Crystal  Space group  System  Theory  Remark  Result
Cd2MnO3  P-3m1  -  DFT-PBEsol  -  volume 12.2 Å³/atom
FeMnPtPd2Ni3  Pm  at 3 GPa  DFT (r2SCAN)  -  net moment 1.25 μB/atom
LiLa2AuO2Se2  P-4m2  -  MACE-MPA-0+D3(BJ) (machine-learned potential)  -  elastic constant C44 15.45 GPa; Poisson's ratio (Hill average) 0.338; longitudinal speed of sound in a polycrystal 3.739 km/s; transverse speed of sound in a polycrystal 1.852 km/s; elastic Debye temperature 233.8 K
KIrSe2  P-3m1  -  SevenNet-0 (machine-learned potential)  -  shear modulus (Hill average) 22.06 GPa; Young's modulus (Hill average) 58.09 GPa; elastic constant C11 105.0 GPa; elastic constant C12 53.79 GPa; elastic constant C13 26.67 GPa; elastic constant C33 70.74 GPa
Sc3Ti5N8  R-3m  +1% uniaxial strain along [1-100]  DFT (r2SCAN)  -  volume 10.2 Å³/atom
LiSmSe2  R-3m  -  mBEEF  -  density of states within about 0.2 eV of the Fermi level 0.693 states/eV per atom; mean Fermi velocity 1.365 10⁵ m/s; spin polarisation near the Fermi level 98.92 %; largest spin moment on one atom 5.228 μB
KCoO2  R-3m  -  PET-MAD-S 1.6+D3(BJ) (machine-learned potential)  without LO-TO splitting  top optical phonon 562 cm-1
ordered GeSe0.25Te0.75  Pm  -  PET-MAD-S 1.6 (machine-learned potential)  -  energy of formation -0.06 eV/atom